With r²SCAN, we obtain for K2NpO6Y (Fm-3m, cubic) a magnetization M of 0.00 μ_B/atom.
With HSE06+D3, we obtain for ilmenite-type KO3Sb a magnetization M of 0.00 μ_B/atom.
Calculations on GeVSe (P4/nmm) with r²SCAN yield a magnetization M of 0.00 μ_B/atom.
Calculations on CuGaSiTe4 (I-4, tetragonal) with r2SCAN+rVV10 yield a magnetization M of 0.00 μ_B/atom.
With r²SCAN, we obtain for BC2TmY (I4mm, tetragonal) (remark: 4f moments left out) a magnetization M of 0.00 μ_B/atom.
Calculations on Au2GaZr (Fm-3m, cubic) with r²SCAN yield a magnetization M of 0.00 μ_B/atom.
Calculations on cubic double perovskite AlO6SbSr2 with r²SCAN yield a magnetization M of 0.00 μ_B/atom.
Calculations on Te4Ti4Zr (I4/m, tetragonal) with r²SCAN yield a magnetization M of 0.00 μ_B/atom.
Calculations on AlHfPt2 (P63/mmc, hexagonal) with r2SCAN+rVV10 yield a magnetization M of 0.00 μ_B/atom.
Calculations on Pd3Te4Th (Pm-3n, cubic) with r2SCAN+rVV10 yield a magnetization M of 0.00 μ_B/atom.
With GGA-PBE, we obtain for AuBiCa (F-43m, cubic) a magnetization M of 0.00 μ_B/atom.
With r2SCAN+rVV10, we obtain for LiSO3Cl (C2/m) a magnetization M of 0.00 μ_B/atom.
With r²SCAN, we obtain for MoTeO6 (R-3) a magnetization M of 0.00 μ_B/atom.
Calculations on MgPdF6 (R-3) with r²SCAN yield a magnetization M of 0.00 μ_B/atom.
With HSE06+D3, we obtain for CdGa2S3Se (P2, monoclinic) a magnetization M of 0.00 μ_B/atom.
Calculations on I6Mg2Zn (P-31m, trigonal) with r2SCAN+rVV10 yield a magnetization M of 0.00 μ_B/atom.
With r²SCAN, we obtain for GeLi2MgO4 (P21/c, monoclinic) a magnetization M of 0.00 μ_B/atom.
With r2SCAN+rVV10, we obtain for Be3Te2Cl2 (I-42d) a magnetization M of 0.00 μ_B/atom.
Calculations on Mg14O15Zn (I4/m, tetragonal) with r2SCAN+rVV10 yield a magnetization M of 0.00 μ_B/atom.
With r²SCAN, we obtain for Cs5GdO4 (P-1, triclinic) (remark: the magnetic order is undecided) a magnetization M of 0.70 μ_B/atom.
With r²SCAN, we obtain for BaPt2Ge2 (I4/mmm) a magnetization M of 0.00 μ_B/atom.
Calculations on CuDyS2 (Pnma, orthorhombic) with r²SCAN (remark: 4f moments left out) yield a magnetization M of 0.00 μ_B/atom.
With rev-vdW-DF2, we obtain for KCa2CuCl6 (R3) a magnetization M of 0.00 μ_B/atom.
Calculations on AlSbZr (P4/nmm, tetragonal) with r²SCAN yield a magnetization M of 0.00 μ_B/atom.
With r²SCAN, we obtain for CuF3Zn (R-3c, rhombohedral) a magnetization M of 0.00 μ_B/atom.
With optB86b-vdW, we obtain for tetragonal ClOY a magnetization M of 0.00 μ_B/atom.
Calculations on Cu2GeI4 (C2/m, monoclinic) with optB86b-vdW yield a magnetization M of 0.00 μ_B/atom.
Calculations on Al6La (Cmmm, orthorhombic) with GGA-PBEsol yield a magnetization M of 0.00 μ_B/atom.
Calculations on BiLa3O4Se3 (Amm2, orthorhombic) with r²SCAN yield a magnetization M of 0.00 μ_B/atom.
With r²SCAN, we obtain for CuF (P3121, trigonal) a magnetization M of 0.00 μ_B/atom.
With r²SCAN, we obtain for AcAl2 (P6/mmm, hexagonal) a magnetization M of 0.00 μ_B/atom.
With r2SCAN+rVV10, we obtain for CsZr2TeS3 (I4/mmm) a magnetization M of 0.00 μ_B/atom.